Simulation summary

According to r2SCAN, vacancy-mediated lithium diffusion in molybdenum monophosphide (No. 187) (Mo-site substitutional–vacancy pair, vacancy also on the Mo site) (remark: this method missed its lab check; a structure wasn't relaxed in its final electronic state; a saddle isn't fully relaxed) has an activation energy of diffusion at a fixed vacancy concentration of 3.72 eV.
At the RPBE on r²SCAN geometries level, vacancy-mediated silver diffusion in nickel disilicide (No. 225) (from substitutional Ag on the Ni sublattice plus an Ni vacancy, the most stable pair having Ag on an Si site) (remark: the same calculation in r2SCAN missed its lab check; an upper bound) shows an activation energy of diffusion at a fixed vacancy concentration of 2.25 eV.